| formula | symmetry | case | theory | result |
|---|---|---|---|---|
| Cu2V2O7 | C2/c | - | r²SCAN | elastic constant (C11) 84.2 GPa; elastic constant (C12) 22.3 GPa; elastic constant (C13) 41.0 GPa; elastic constant (C22) 212 GPa; elastic constant (C23) 74.5 GPa; elastic constant (C33) 208 GPa |
| EuPtIn4 | Cmcm | - | r²SCAN | states at Fermi level with spin-orbit coupling 0.47 per eV per atom |
| Al4GaPt3Y2 | No. 115 | - | r²SCAN | volume 18.4 Å³/atom |
| triclinic V2Sr2O7 | - | - | r²SCAN | distance to the next valence band 0.01 eV |
| Zn2Pt3Hf3 | No. 193 | - | r²SCAN | colour CIELAB (L*) 79; colour CIELAB (a*) 0.00; colour CIELAB (b*) 4; colour CIELAB (C*) 4 |
| GaRhRuV | No. 216 | 99Ru Mössbauer spectroscopy | r²SCAN | isomer shift against Ru metal (Ru) -0.37 mm/s; quadrupole coupling (Ru) 0.00 mm/s |
| Ti2Ta3W | P-1 | - | r²SCAN | electrons per atom (filled shells, Ti 3d) 2.8; band centre from the Fermi level (filled shells, Ti 3d) -1.42 eV; electrons per atom (filled shells, Ta 5d) 4.1; band centre from the Fermi level (filled shells, Ta 5d) -1.77 eV; electrons per atom (filled shells, W 5d) 5.2; band centre from the Fermi level (filled shells, W 5d) -1.90 eV |
| VCdTlO4 | No. 11 | - | r²SCAN+rVV10 shifted to the HSE06 gap | onset of direct absorption at 1 per μm 4.31 eV; computed onset above band gap 0.33 eV; onset of direct absorption at 10 per μm 4.48 eV; direct absorption at 589 nm 0.00 per μm; efficiency of an ideal solar cell 0.5 μm thick by direct absorption 0.0 % |